Computed values

- HgPbI₂ (R3m, rhombohedral): r2SCAN with spin–orbit coupling r2SCAN+SOC band gap 1.36 eV
- antiperovskite Ca₃SbN: r2SCAN with spin–orbit coupling r2SCAN+SOC band gap 0.64 eV
- LaLiS₂ (P2₁/c, monoclinic): r2SCAN with spin–orbit coupling r2SCAN+SOC band gap 2.33 eV
- TiLaRbO₄ (P4/nmm, tetragonal): r2SCAN with spin–orbit coupling r2SCAN+SOC band gap 2.84 eV
- CaCePa2O8 (I-4m2): r2SCAN with spin–orbit coupling r2SCAN+SOC band gap 2.10 eV
- Sr₄GeTeI₂ (P2/m, monoclinic): r2SCAN with spin–orbit coupling r2SCAN+SOC band gap 0.29 eV
- Na3ThBr7 (Cm): r2SCAN with spin–orbit coupling r2SCAN+SOC band gap 3.80 eV
- AgCeCl₅ (C2/c, monoclinic): r2SCAN with spin–orbit coupling r2SCAN+SOC band gap 0.81 eV
- C₈H₁₄K₂O₁₂ (P2₁/c, monoclinic): r2SCAN with spin–orbit coupling r2SCAN+SOC band gap 4.86 eV
- V₄Zn₄Cs₂O₁₅ (C2/c, monoclinic): r2SCAN with spin–orbit coupling r2SCAN+SOC band gap 3.59 eV
- SnLi₄Sb₂ (R3̄m, rhombohedral): r2SCAN with spin–orbit coupling r2SCAN+SOC band gap 0.57 eV
- C₁₄H₁₃N₃O₃ (Cc, monoclinic): r2SCAN with spin–orbit coupling r2SCAN+SOC band gap 1.93 eV
- ordered Sr₀.₅Ca₁.₅Si (Pmc2₁, orthorhombic): r2SCAN with spin–orbit coupling r2SCAN+SOC band gap 0.64 eV
- CrBi₂O₆ (Aea2, orthorhombic): r2SCAN with spin–orbit coupling r2SCAN+SOC band gap 1.76 eV [lab value: CrBi2O6 (phase not stated): band gap 2.05 eV]
- KHI (R3m, rhombohedral): r2SCAN with spin–orbit coupling r2SCAN+SOC band gap 4.75 eV
- K2YGaCl6 (R3): r2SCAN with spin–orbit coupling r2SCAN+SOC band gap 4.00 eV
- Pb₂CdO₂At₂ (C2/m, monoclinic): r2SCAN with spin–orbit coupling r2SCAN+SOC band gap 1.52 eV
- KY3F10 (Fm-3m): r2SCAN with spin–orbit coupling r2SCAN+SOC band gap 7.63 eV
- SnSr₂S₄ (Pnma, orthorhombic): r2SCAN with spin–orbit coupling r2SCAN+SOC band gap 2.91 eV
- AlPoBr (P2₁/c, monoclinic): r2SCAN with spin–orbit coupling r2SCAN+SOC band gap 2.20 eV
- NbSrCsS₄ (P2₁/m, monoclinic): r2SCAN with spin–orbit coupling r2SCAN+SOC band gap 2.50 eV
- SnCd₃Br₈ (R3̄m, rhombohedral): r2SCAN with spin–orbit coupling r2SCAN+SOC band gap 2.16 eV
- ZnSbAsO₆ (P3̄1c, trigonal): r2SCAN with spin–orbit coupling r2SCAN+SOC band gap 2.59 eV
- RbKSnSe2S (P-1): r2SCAN with spin–orbit coupling r2SCAN+SOC band gap 2.33 eV